Li2InBi (Fm-3m) was studied in r²SCAN+rVV10, where its computed band gap Eg equals 0.00 eV.
NaLaZn2O4 (P2_1/c) was studied in HSE06 hybrid DFT, where its computed band gap Eg equals 3.74 eV.
Within HSE06 hybrid DFT, Cs2SnH6 (Fm-3m) is found to have a computed band gap Eg of 2.76 eV.
PtSiS (P2_13) was studied in HSE06 hybrid DFT, where its computed band gap Eg equals 1.99 eV.